Task: estimate the r2SCAN result for Y₂La₄Cs₂Ge₅Se₇ (space group P1).
Answer: formation energy per atom -1.5 eV/atom

Q: What does r2SCAN give for WPt3 (space group Pmmn)?
A: The shear modulus is 112 GPa and the elastic modulus (E) is 300 GPa.

Task: estimate the r2SCAN+D4 result for H2Si2O3 (space group R3m).
Answer: shear modulus 17 GPa and elastic modulus (E) 46 GPa

Q: What does r2SCAN give for Al₂CaTe₂S₂ (space group R-3m)?
A: The computed bandgap energy is 2.7 eV.